- copper [Fm-3m], Cu-site Ni at the (111) ISF: PBEsol on r2SCAN geometries (remark: not checked against measurements) segregation energy (on the site nearest the fault plane, negative if bound) 0.027 eV, segregation energy (on the lowest site near the fault, negative if bound) -0.005 eV
- amorphous In-Ga oxide (In:Ga = 1:5), Ga atom (bonded to 6 O; 2.82 Å from the defect) at interstitial H (charge +1; as a hydroxyl; nearest metals Ga at 2.3 Å, Ga at 2.4 Å, Ga at 2.5 Å, Ga at 2.8 Å and Ga at 3.4 Å): r²SCAN (remark: not checked against measurements; a learned potential made the glass; includes a lasting rearrangement of the glass; without the cell's charged background, about 0.2 eV higher per unit of positive charge; with the core hole its sign may differ) initial-state Ga 1s binding-energy shift (relative to its element's mean in the defect-free film) -0.39 eV, initial-state Ga 1s binding-energy shift (relative to the same atom without the defect) 0.02 eV
- otherwise hydrogen-terminated Si(111) surface, reaction SiH3CH3(g) → SiH3* + CH3* (dissociative adsorption) at two neighbouring top atoms (bare Si and bare Si), 1.15 nm² cell: HSE06-D3(BJ)//r2SCAN+rVV10 (remark: not checked against measurements) adsorption energy before reaction (negative if bound) -0.42 eV, reaction energy (from the separated reactants to the product) -2.71 eV
- gaseous InF2(OH), name: difluoro(hydroxo)indium: binary-encounter-Bethe (BEB) theory on Hartree-Fock orbitals with an ωB97M-V threshold (remark: not checked against measurements) total electron-impact ionization cross section at 200 eV 6.56 Å², total electron-impact ionization cross section at 500 eV 4.41 Å², total electron-impact ionization cross section at 1000 eV 2.83 Å²
- clean W(110) surface, reaction Ru(EtCp)2 → C14H17Ru* + H* (by C-H scission; Ru(EtCp)2 = bis(ethylcyclopentadienyl)ruthenium) at a full inhibitor layer of 3-hexyne (bound by hexyne → C6H9* + ½ H2; 3.4 per nm²), 1.48 nm² cell: r2SCAN+rVV10 (remark: an unconfirmed saddle) Bader charge of the reacting C atom at the transition state -0.23 e, Bader charge of the reacting H atom at the transition state -0.17 e
- trimolybdenum silicide(111) [Pm-3n], outer planes as cut: Mo3/Si/Mo3/Si at depths of 0.0/0.7/1.4/2.1 Å: r2SCAN+rVV10//rev-vdW-DF2 (remark: not checked against measurements) work function 4.1 eV
- short-circuited MoN(0001)/ZrO2(111)/MoN(0001) capacitor with a polar Pca2_1 film and N-terminated electrodes, 6 cation planes thick, NiAs-type MoN strained to fit the film, abrupt single-domain model, polarization counted from cubic fluorite: r2SCAN+rVV10 (remark: not checked against measurements; the film became distorted at an interface) mean out-of-plane polar cation-anion offset in the bulk 0.17 Å
- (Ti_MoV_S) pair in suspended monolayer 2H-MoS2: HSE06 (remark: such values missed their lab check) transition level above valence band (+1/0) -0.02 eV, transition level below conduction band (+1/0) 2.24 eV, transition level relative to the vacuum level (+1/0) -6.39 eV, transition level above valence band (0/-1) 1.01 eV, transition level below conduction band (0/-1) 1.21 eV, transition level relative to the vacuum level (0/-1) -5.37 eV
- amorphous InGaZnO4, O atom (bonded to 2 In and 1 Ga; 3.76 Å from the defect) at an O vacancy (charge 0; the missing O was bonded to 2 In and 2 Zn; nearest metals In at 1.7 Å, Zn at 1.8 Å, In at 2.4 Å, Ga at 3.0 Å and Zn at 3.5 Å): r²SCAN (remark: such values missed their lab check; a learned potential made the glass; includes a lasting rearrangement of the glass) quadrupole coupling C_Q of ¹⁷O 4.93 MHz, field-gradient asymmetry η 0.32
- clean Mo(110) surface, reaction Hf(NMe2)4 → C8H23HfN4* + H* (by C-H scission; Hf(NMe2)4 = tetrakis(dimethylamido)hafnium) at a full inhibitor layer of butanal (bound by butanal → C4H7O* + ½ H2; 5.9 per nm²), less one molecule per cell,, 1.54 nm² cell, gas at 10 Pa: transition-state theory on rev-vdW-DF2//r2SCAN+rVV10 (remark: not checked against measurements; a product has no bond to the surface, and might desorb; assumes that the H is carried off; with estimated vibrations) log10 of the net rate per site in s⁻¹, ignoring competing reactions (150 °C) -24.1, log10 of the net rate per site in s⁻¹, ignoring competing reactions (250 °C) -20.7, log10 of the net rate per site in s⁻¹, ignoring competing reactions (350 °C) -18.3
- initially bare GaAs(110), after adsorbing 11.8 Cl per nm², reaction HCl(g) → Cl(surface) + 1/2 H2(g), 1.35 nm² cell: rev-vdW-DF2//r2SCAN+rVV10 (remark: r2SCAN+rVV10 missed its lab check on metals; a rebuilt layer, which a real surface needn't reach) mean reaction energy (from zero up to this coverage) -0.65 eV
- Cu2O(100) with 5.6 bridging OH/nm² (model of native copper oxide), inhibitor layer of butanal (bound by butanal → C4H8O*), 1.43 nm² cell: optB88-vdW//r2SCAN+rVV10 (remark: r2SCAN+rVV10 missed its lab check on layers' densities and losses; sensitive to the site; this layer may not form) reaction energy per added molecule (from 4.2 to 4.9 per nm²) -0.38 eV, reaction energy per added molecule (from 4.9 to 5.6 per nm²) 0.15 eV
- post-reaction complex for the gas-phase ligand metathesis SiBr4 + AlCl3 → SiBr3Cl + AlBrCl2, singlet: r2SCAN-D4//ωB97X-D3(BJ) (remark: not checked against measurements) enthalpy at 298 K relative to the separated reactants -33.4 kJ/mol
- SrAg2Ge2 [I4/mmm]: PBEsol (remark: not checked against measurements) product ρλ of resistivity and mean free path (constant mean free path, along a) 18.0 ×10⁻¹⁶ Ω m², product ρλ of resistivity and mean free path (constant mean free path, along c) 10.8 ×10⁻¹⁶ Ω m², product ρλ of resistivity and mean free path (constant mean free path, averaged over directions) 14.8 ×10⁻¹⁶ Ω m²
- reaction CH3C(C)CHC(CH3)CH2O* + O* → CH3C(C)CHC(CH3)CHO* + OH* on the Ru(0001) surface: optB88-vdW//rev-vdW-DF2 (remark: the same calculation in rev-vdW-DF2 missed its lab check) activation barrier from the separately adsorbed reactants 1.81 eV
- cobalt monosilicide(310) [P213], outer planes as cut: Si/Co/Si/Co at depths of 0.0/0.1/0.4/0.6 Å: r2SCAN+rVV10//rev-vdW-DF2 (remark: not checked against measurements) surface energy 2.8 J/m2
- dissociation of gaseous BH(OH)2 into BH(OH) and OH: CCSD(T)//ωB97X-D3(BJ) (remark: not checked against measurements) bond dissociation energy at 0 K 6.36 eV
- gadolinium-doped wurtzite GaN (8.33% of cation sites), (0001) film at -1% biaxial strain, one quasi-random Ga44Gd4N48 cell, uniform polarization reversal through the layered hexagonal structure: r2SCAN+rVV10 (remark: not checked against measurements) switching barrier 558.7 meV per formula unit, energy of the reversed state relative to the start, with the dopants left in place 0.5 meV per formula unit
- alpha-aluminum oxide, N in an interstitial position, in its lowest form at each charge: DD-r2SCAN (remark: the same atoms are lower as another defect; a doubtful state; not checked against measurements) transition level above valence band (-1/-3) 7.09 eV, pressure coefficient of the transition level's height above the valence band (-1/-3) 26 meV/GPa, pressure coefficient of the transition level's depth below the conduction band (-1/-3) 24 meV/GPa
- aqueous cleavage of the Si-O bond of Si(OCH3)2(CH=CH2)-OCH3 by OH⁻, 3 further explicit waters, etchant at 1 mol/L, associative path: DLPNO-CCSD(T)/CBS//B3LYP-D4 plus ωB97M-V/SMD solvation (remark: this method missed its lab check) Gibbs energy of the reactant complex relative to the separated reactants (25 °C) 34.4 kJ/mol, Gibbs energy of the first transition state relative to the separated reactants (Si-O forms, 25 °C) 75.2 kJ/mol, Gibbs energy of the intermediate relative to the separated reactants (adduct, 25 °C) 21.0 kJ/mol, Gibbs energy of the second transition state relative to the separated reactants (Si-O breaks and H transfer, 25 °C) 46.1 kJ/mol, Gibbs energy of the product complex relative to the separated reactants (25 °C) -16.4 kJ/mol
- amorphous In-Ga oxide (In:Ga = 1:1), O atom (bonded to 3 Ga; 2.69 Å from the defect) at an O vacancy holding one H (charge -1; as H on metal; the missing O was bonded to 1 In and 2 Ga; nearest metals Ga at 1.9 Å, Ga at 2.0 Å, In at 2.2 Å, In at 3.1 Å and Ga at 3.2 Å): HSE06 on r2SCAN geometries (remark: such values missed their lab check; a learned potential made the glass; it may ionize in a larger cell; metals trap two of the electrons, and in HSE06 such forms are almost never as stable as charge +1) quadrupole coupling C_Q of ¹⁷O 6.07 MHz
- aqueous-phase hydrolysis of the Ge-O linkage by H3O⁺ in the GeH2(SiH3)-OH cluster representing SiGe, 3 further explicit waters, etchant at 1 mol/L, associative path: PBE0-D3(BJ)/SMD//B3LYP-D4 (remark: this method missed its lab check) Gibbs energy barrier at 25 °C (largest rise from the reactants or any minimum reached first) 31.4 kJ/mol, log10 of the Eyring rate per bond in s⁻¹ (25 °C, 1 mol/L of etchant) 7.3
- reaction Rh(acac)* → Rh(CH3C(O)CHC(CH2)O)* + H* on Rh(211), acac: acetylacetonate: harmonic transition-state theory on r2SCAN+rVV10//rev-vdW-DF2 (remark: the same calculation in rev-vdW-DF2 missed its lab check on barriers; the slab's lower magnetic state isn't used) log10 of the forward rate constant in s⁻¹ (200 °C) 9.6, log10 of the forward rate constant in s⁻¹ (300 °C) 10.1, log10 of the forward rate constant in s⁻¹ (400 °C) 10.5, log10 of the backward rate constant in s⁻¹ (300 °C, per site at unit coverages) 3.9
- gadolinium-doped wurtzite GaN (4.17% of cation sites), stress-free, one quasi-random Ga46Gd2N48 cell: r²SCAN (remark: the same calculation in r2SCAN+rVV10 missed its lab check) optical permittivity perpendicular to c 5.52, optical permittivity along c 5.66